DFT results

ZrTiGeSi3 in C2, (100) surface, 4.3 Å film by DFT (PBE) (remark: doubtful: it includes the strain energy of another functional's geometry) → surface formation energy 1.4 J/m^2
NiTiSi₂ (100) surface in Pmn2₁, no. 31, 5.7-Å-thick slab by SevenNet-l3i5 (machine-learned potential) → surface formation energy 1.3 J/m^2
CdZnTe2 in I-42d, (110) surface, 6.7 Å film by DFT (PBEsol) → surface formation energy 0.3 J/m^2
Hf₂P₂S (101̄1) surface in P3̄m1, no. 164, 6.2-Å-thick slab by PET-OMat-S (machine-learned potential) → surface formation energy 0.8 J/m^2
ZrGeTe4 in Cmc21, (110) surface, 11.5 Å film by DFT (r2SCAN) (remark: doubtful: it includes the strain energy of another functional's geometry) → surface formation energy 0.6 J/m^2
CoW (112̄0) surface in P6̄m2, no. 187, 5.4-Å-thick slab by DFT (PBEsol) → surface formation energy 3.0 J/m^2
Ni₃FeB₂ (110) surface in Fmm2, no. 42, 3.6-Å-thick slab by PET-OMat-S (machine-learned potential) (remark: not the ground state) → surface formation energy 2.2 J/m^2
mitrofanovite Pt₃Te₄ (101̄1) surface, 10.4-Å-thick slab by DFT (PBE) → surface formation energy 0.7 J/m^2
RhIr₃ (100) surface in I4/mmm, no. 139, 5.7-Å-thick slab by DFT (LDA) (remark: doubtful: it includes the strain energy of another functional's geometry) → surface formation energy 3.4 J/m^2
Ag2In in R-3m, (11-20) surface, 6.3 Å film by DFT (r2SCAN) (remark: doubtful: it includes the strain energy of another functional's geometry) → surface formation energy 0.6 J/m^2
TiNbO4 in I-4m2, (100) surface, 7.8 Å film by BLYP (remark: doubtful: it includes the strain energy of another functional's geometry) → surface formation energy 0.5 J/m^2
fcc Al (111) surface, 16.2-Å-thick slab by MEAM (force field) → surface formation energy 0.6 J/m^2 [measured: Al (fcc, Fm-3m): mean surface energy 1.1 J/m²]
LaTe₂ (100) surface in Pma2, no. 28, 15.8-Å-thick slab by MACE-MPA-0 (machine-learned potential) (remark: doubtful) → surface formation energy 0.6 J/m^2
Te-I (0001) surface, 15.9-Å-thick slab by PET-MAD-S 1.6 (machine-learned potential) → surface formation energy 0.5 J/m^2
fcc Cu (110) surface, 6.3-Å-thick slab by DFT (PBEsol) → surface formation energy 1.9 J/m^2 [measured: Cu (Fm-3m): mean surface energy 1.725 J/m²]
Co2ZrSi2 in I4/mmm, (100) surface, 3.7 Å film by revPBE (remark: doubtful: it includes the strain energy of another functional's geometry) → surface formation energy 2.2 J/m^2
AgZn₂Sr (110) surface in P4/mmm, no. 123, 12.1-Å-thick slab by DFT (PBEsol) → surface formation energy 0.4 J/m^2
delta-WN (112̄0) surface in P6̄m2, no. 187, 7.2-Å-thick slab by DFT (r2SCAN) → surface formation energy 1.9 J/m^2
MoW₃ (010) surface in Immm, no. 71, 8.9-Å-thick slab by SevenNet-l3i5 (machine-learned potential) → surface formation energy 3.0 J/m^2
ZnMgO₂ (112̄0) surface in P3m1, no. 156, 8.2-Å-thick slab by PET-OMat-S (machine-learned potential) → surface formation energy 1.1 J/m^2
orthorhombic MgGeN₂ (100) surface in Pna2₁, no. 33, 13.8-Å-thick slab by PW91 (remark: doubtful: it includes the strain energy of another functional's geometry) → surface formation energy 1.7 J/m^2
beta-HgS in F-43m, (110) surface, 16.6 Å film by DFT (PBE) (remark: doubtful: it includes the strain energy of another functional's geometry) → surface formation energy 0.2 J/m^2
Zn₃Cd₂S₃Se₂ (112̄0) surface in R3m, no. 160, 7.9-Å-thick slab by DFT (LDA) → surface formation energy 0.4 J/m^2
Ga₄InSb₅ (112̄0) surface in R3m, no. 160, 8.8-Å-thick slab by DFT (PBE) (remark: doubtful: it includes the strain energy of another functional's geometry) → surface formation energy 0.4 J/m^2
CoFe₄ (001) surface in C2/c, no. 15, 6.6-Å-thick slab by revPBE (remark: doubtful: it includes the strain energy of another functional's geometry) → surface formation energy 3.6 J/m^2
Al₄Ni₃Pt (110) surface in P4/mmm, no. 123, 6.1-Å-thick slab by DFT (LDA) (remark: doubtful: it includes the strain energy of another functional's geometry) → surface formation energy 1.9 J/m^2
In2GaAlAs4 in Cm, (010) surface, 8.4 Å film by PET-OMAD-S (machine-learned potential) → surface formation energy 0.6 J/m^2
γ-CuTi (101) surface, 13.8-Å-thick slab by PET-OMAD-S (machine-learned potential) → surface formation energy 2.3 J/m^2
CdBa₂As₂ (100) surface in Cmc2₁, no. 36, 9.1-Å-thick slab by WC (remark: doubtful: it includes the strain energy of another functional's geometry) → surface formation energy 0.8 J/m^2
fluorite CdF₂ (110) surface, 5.8-Å-thick slab by DFT (PBEsol) (remark: doubtful: it includes the strain energy of another functional's geometry) → surface formation energy 0.6 J/m^2
ZnCd₂MgS₄ (010) surface in Cm, no. 8, 8.0-Å-thick slab by PET-OMAD-S+D3(BJ) (machine-learned potential) → surface formation energy 0.6 J/m^2
GaRhHf (101̄0) surface in P6̄2m, no. 189, 18.8-Å-thick slab by PET-OMAD-S (machine-learned potential) → surface formation energy 2.0 J/m^2